Simulation summary

1. wurtzite AlN with Mg on an Al site and O on an N site, paired, at the 180° domain wall on (10-10), IDB*, zigzag orientation, q = 0, defect components at r1 = (0.333, 0.667, 0) and r2 = (0.333, 0.667, -0.5) (non-polar parent cell), wall cross-section 93 Å² per defect: r2SCAN+rVV10 shortest bond length of Mg at its most favorable position at the domain wall 1.99 Å, Mg Bader charge at the energetically favoured wall site 1.70 e, shortest bond length of O at its most favorable position at the domain wall 1.90 Å, O Bader charge at the energetically favoured wall site -1.79 e, shortest magnesium bond in the energetically preferred domain 1.99 Å, Bader atomic charge of Mg in the domain where it is most stable 1.70 e
2. Mg_Al–Hf_Al defect pair at the (10-10) 180° domain wall in wurtzite AlN, IDB*, zigzag orientation, q = 0, defect components at r1 = (0.333, 0.667, 0) and r2 = (-0.333, 0.333, -0.5) (non-polar parent cell), wall cross-section 93 Å² per defect: r2SCAN+rVV10 shortest bond length of Mg at its most favorable position at the domain wall 2.01 Å, Mg Bader charge at the energetically favoured wall site 1.69 e, shortest bond length of Hf at its most favorable position at the domain wall 2.00 Å, Hf Bader charge at the energetically favoured wall site 2.33 e, shortest magnesium bond in the energetically preferred domain 2.01 Å, Bader atomic charge of Mg in the domain where it is most stable 1.69 e